Simulation summary

- orthorhombic antipolar Hf0.5Zr0.5O2 (space group No. 61, Pbca) containing scandium on 12.5% of its cation sites and charge-balancing oxygen vacancies on 3.12% of its O sites, clamped to the polar phase's (111) plane at -2% biaxial strain, in its own lowest orientation, one quasi-random Hf14Zr14Sc4O62 cell: LDA (remark: not checked against measurements) smallest of the three pseudocubic lattice parameters 4.932 Å, intermediate axis length of the pseudocubic unit cell 5.008 Å, largest of the three pseudocubic cell lengths 5.123 Å
- carbon-doped t-Hf0.5Zr0.5O2 (P42/nmc), anion-site dopant fraction 3.12%, compensating oxygen-vacancy fraction 3.12% of O sites, stress-free, one quasi-random Hf16Zr16C2O60 cell: r2SCAN+rVV10 (remark: not checked against measurements) smallest of the three pseudocubic lattice parameters 5.081 Å, intermediate axis length of the pseudocubic unit cell 5.085 Å, largest of the three pseudocubic cell lengths 5.142 Å